Crystal; Space group; Case; Functional; Remark; Defect formation enthalpy ΔHf [eV]
Sb4S3Se3; Pm; neutral S interstitial, 40-atom cell, from the pure elements; PET-MAD-S 1.6+D3(BJ) (machine-learned potential); -; 0.67
TiSi2O6; C222; neutral Ti vacancy, 36-atom cell, from the pure elements; DFT (PBEsol); -; 17.14
GeSSe; -; neutral S vacancy in a sheet, 36-atom cell, from the pure elements; DFT (PBE); -; 0.30
hexagonal MoN; #194; neutral oxygen interstitial defect (O_i), 32-atom cell, N-rich; RPBE; doubtful: it includes the strain energy of another functional's geometry; 3.12
InAlB4N6; Cm; neutral B vacancy (site 4 of 4), 36-atom cell, from the pure elements; DFT (PBEsol); -; 6.89
HfZrSi2O8; I-4; neutral Hf-on-Si antisite (site 1 of 2), 24-atom cell, from the pure elements; DFT (PBEsol); doubtful: it includes the strain energy of another functional's geometry; -1.60
orthorhombic ordered Si0.5Ge0.5; #51; neutral silicon vacancy (V_Si), under +3% of biaxial strain in the (010) plane ({110} on the underlying cubic axes), 32-atom cell, Si-rich; SevenNet-l3i5 (machine-learned potential); -; 2.18
trigonal GaAlNP; #156; neutral phosphorus interstitial (P_i), under +0.8% of biaxial strain in the (0001) plane, 32-atom cell, from the pure elements; BLYP; doubtful: it includes the strain energy of another functional's geometry; 3.20
trigonal HfTaNbC3; #156; neutral hafnium on the niobium site (Hf_Nb), 24-atom cell, from the pure elements; LAK; doubtful: it includes the strain energy of another functional's geometry; -0.88
rhombohedral Sc2InAlO6; #146; neutral oxygen interstitial (O_i), 40-atom cell, from the pure elements; MACE-MPA-0 (machine-learned potential); -; 1.55
trigonal TaNbSi2C4; #156; neutral niobium on the silicon site (Nb_Si) (site 1 of 2), 32-atom cell, from the pure elements; DFT (PBE); doubtful: it includes the strain energy of another functional's geometry; 0.51
rhombohedral Cd4SSeTe2; #160; neutral cadmium vacancy (V_Cd) (next to 1 S and 3 Se), 32-atom cell, from the pure elements; PET-OMat-S (machine-learned potential); -; 2.92
zinc-blende Si0.5Sn0.5; -; neutral silicon vacancy (V_Si), 32-atom cell, Si-rich; DFT (PBEsol); -; 1.84
orthorhombic LiMg14Zr; #38; neutral magnesium vacancy (V_Mg) (site 1 of 7), 32-atom cell, from the pure elements; DFT (PBEsol); -; 0.83
trigonal ordered Sn0.25Si0.25Ge0.5; #156; neutral lithium interstitial defect (Li_i), 36-atom cell, from the pure elements; DFT-LDA; doubtful: it includes the strain energy of another functional's geometry; -0.34
trigonal Ga3Al3PSb5; #156; neutral antimony vacancy (V_Sb) (site 1 of 5), 36-atom cell, from the pure elements; PET-OMat-S (machine-learned potential); -; 2.73
YScInN3; P3m1; neutral Y vacancy, 24-atom cell, from the pure elements; DFT-LDA; doubtful: it includes the strain energy of another functional's geometry; 9.10
paraelectric CsH2PO4; -; neutral oxygen vacancy (V_O) (site 1 of 3), 32-atom cell, from the pure elements; DFT-LDA; -; 4.13
tetragonal ordered Mg0.5Cd0.5F2; #123; neutral magnesium vacancy (V_Mg), 24-atom cell, from the pure elements; MACE-MPA-0+D3(BJ) (machine-learned potential); -; 10.99
Cd2MgS3; P3m1; neutral S vacancy (next to 1 Cd and 3 Mg), 24-atom cell, from the pure elements; r2SCAN meta-GGA; doubtful: it includes the strain energy of another functional's geometry; 3.87
hexagonal Li11Mg; #187; neutral magnesium vacancy (V_Mg), 48-atom cell, Li-rich; PW91; doubtful: it includes the strain energy of another functional's geometry; 0.62
GaAl5As6; Pmm2; neutral As vacancy (site 2 of 4), 24-atom cell, from the pure elements; DFT (PBE); -; 3.66
triclinic SnGeCSi5; #1; neutral germanium on the carbon site (Ge_C), 32-atom cell, from the pure elements; LAK; doubtful: it includes the strain energy of another functional's geometry; -1.24
rhombohedral Mg2InGa3O8; #166; neutral magnesium vacancy (V_Mg), 28-atom cell, from the pure elements; SevenNet-0 (machine-learned potential); -; 8.31